Simulation summary

[DFT-PBEsol] BiTi5Mg3O15 (space group P1, No. 1), short dopant–dopant distance: E_int of the pair (< 0 for attraction) = -0.733 eV
[PET-OMAD-S (machine-learned potential)] TaYN2 (space group Pnma, No. 62), La_Y, 1-in-8 replacement: substitutional energy = 1.81 eV
[r2SCAN+rVV10] SnGe2 (space group I4_1/amd, No. 141), Al_Sn, 1-in-10 replacement: density of electronic states g(E) within roughly 0.4 eV on either side of the Fermi level = 0.146 states/eV per atom
[r2SCAN+SOC] Al4GaAg3La2 (space group P-4m2, No. 115), V_Al[0] (site 3 of 3), 30-site supercell, all Δμ = 0 relative to the elemental phases (remark: doubtful: it includes the strain energy of another functional's geometry): energy of formation = 1.54 eV
[DFT (r2SCAN)] Zr3Se4 (space group C2/m), (001) surface, 11.8 Å film: density of electronic states g(E) within roughly 0.2 eV on either side of the Fermi level = 0.292 states/eV per atom
[DFT (r2SCAN)] PdPtSi2 (space group P2_1/m, No. 11), V_Pd[0], 32-atom supercell: average outward displacement of the defect's nearest neighbors = -0.099 Å, largest displacement magnitude among host-lattice atoms = 0.268 Å
[r2SCAN+D3(BJ)+SOC] Au3NbZr4 (space group P4/mmm, No. 123), Pd_Au (8-fold site), 1-in-12 replacement: density of electronic states g(E) within roughly 0.4 eV on either side of the Fermi level = 1.057 states/eV per atom
[DFT (LDA)] CdCaBaAs2 (100) surface (space group Cmc2_1, No. 36), 4.4 Å thick film: computed E_gap = 0.70 eV
[r2SCAN+rVV10] AuPt3 (space group P4/mmm, No. 123), In_Au, doped with 12.5% indium: density of electronic states g(E) within roughly 0.4 eV on either side of the Fermi level = 1.146 states/eV per atom
[TPSS] cubic Laves phase Ir2Sc, V_Ir[0], 24-atom cell, Ir-rich growth conditions (remark: doubtful: it includes the strain energy of another functional's geometry): energy of formation = 2.12 eV
[DFT-PBEsol] Ni11YSi (space group C2/m, No. 12), Si_Ni[0] (next to 8 Ni and 2 Si), 26-site supercell, all Δμ = 0 relative to the elemental phases: energy of formation = -1.30 eV
[hybrid DFT (HSE06)] Cs4Au2AsBi (space group Amm2, No. 38), V_As[0], 32-atom supercell: computed HOMO-LUMO energy gap ΔEHL = 0.000 eV, maximum atom-resolved spin moment = 0.039 μ_B
[r2SCAN+rVV10] W2Nb2SeTe7 (space group P3m1, No. 156), Sb_Te (site 6 of 7), 1-in-21 replacement: density of electronic states g(E) within roughly 0.4 eV on either side of the Fermi level = 0.509 states/eV per atom
[MACE-MPA-0 (machine-learned potential)] HfBa2O4 (001) surface (space group I4/mmm, No. 139), 13.3 Å thick film: surface energy = 0.52 J/m²
[DFT (r2SCAN)] CaY2O4 (space group Cmcm): computed maximum bandgap in the neighbourhood of the Fermi energy = 3.690 eV, computed HOMO-LUMO energy gap ΔEHL = 3.690 eV
[DFT (r2SCAN)] Ti4Pb2O9F2 (space group C2/m, No. 12), V_O[0] (site 3 of 5), 34-atom supercell: average outward displacement of the defect's nearest neighbors = 0.397 Å, largest displacement magnitude among host-lattice atoms = 0.560 Å
[SG4] Ga5InSrBa4 (space group P-6m2, No. 187), Al_Ga (3-fold site), 1-in-20 replacement: density of electronic states g(E) within roughly 0.4 eV on either side of the Fermi level = 0.592 states/eV per atom
[DFT (LDA)] TaHfSSe3 (space group Pm, No. 6), 2D slab, 2 ML: density of electronic states g(E) within roughly 0.2 eV on either side of the Fermi level = 0.371 states/eV per atom
[hybrid DFT (HSE06)] Pt3PdSi8 (space group C2/m, No. 12): volume per atom = 15.7 A^3/atom
[r2SCAN+SOC] Hf3NbCN2 (space group I4mm): density of electronic states g(E) within roughly 0.2 eV on either side of the Fermi level = 0.355 states/eV per atom
[rev-vdW-DF2] rubidium trichlorostannate (RbSnCl3) (space group Amm2, No. 38): harmonic mean of the directional hole effective masses = 0.100 m₀
[r2SCAN+D4] AuNa2Rb3Sb2 (11-20) surface (space group R-3m, No. 166), 11.5 Å thick film: valence band maximum below the vacuum level = 2.69 eV
[DFT-PBEsol] Hf2NiGeSi (space group C2/m), (010) surface, 5.8 Å film: surface energy = 2.47 J/m²
[optB86b-vdW] ScBr2I (space group C2/m), Y substituting for Sc, 1 in 8 (remark: doubtful: it includes the strain energy of another functional's geometry): substitutional energy = -0.61 eV